Simulation summary

## SnGeSSe3, sheet
HSE06 results
remark: doubtful
ionization potential (IP): 6.4 eV

## ordered SnS₀.₅Se₀.₅, two-dimensional (2D) nanosheet
PBEsol results
ionization potential (IP): 4.4 eV

## germanium selenide (GeSe), two-dimensional (2D) nanosheet, in the GeS lattice
PBE results
ionization potential (IP): 4.2 eV

## ordered HfS₀.₅Se₁.₅, two-dimensional (2D) nanosheet, biaxial in-plane strain ε = +3%
PBEsol results
ionization potential (IP): 6.0 eV

## ordered Sn₀.₅Si₀.₅SSe, two-dimensional (2D) nanosheet, biaxial in-plane strain ε = +2.4%
PBEsol results
remark: doubtful
ionization potential (IP): 5.9 eV

## tin monoselenide (SnSe), two-dimensional (2D) nanosheet, biaxial in-plane strain ε = +3%
PBE results
ionization potential (IP): 4.9 eV

## Bi2Te3, sheet
LDA results
ionization potential (IP): 5.6 eV

## yttrium chloride (YCl₃), two-dimensional (2D) nanosheet, biaxial in-plane strain ε = +1.5%
r2SCAN results
ionization potential (IP): 8.8 eV